We ran r2SCAN+SOC on Ca2Mg2GeSi (P4mm) (remark: The undoped crystal's own electrons and holes change the coefficient by 10 μV/K or more up to 10¹⁸ per cm³ at 300 K, up to 10¹⁹ at 600 K and up to 10²⁰ at 900 K, and the second set's often at heavier doping and lower temperature too. Those values hang on the gap, and on giving electrons and holes the same relaxation time. r2SCAN usually makes a gap too narrow. HSE06 gives these bands a gap of 0.45 eV) and found that its number density of carriers of each sign without doping at 300 K is 1.5e+17 per cm³, its number density of carriers of each sign without doping at 600 K is 7.4e+18 per cm³ and its number density of carriers of each sign without doping at 900 K is 3.6e+19 per cm³.

When zirconium pentatelluride (ZrTe₅) (Cmcm) is calculated with HSE06+SOC, the number density of carriers of each sign without doping at 300 K is 1.1e+18 per cm³, the number density of carriers of each sign without doping at 600 K is 1e+19 per cm³ and the number density of carriers of each sign without doping at 900 K is 3.4e+19 per cm³.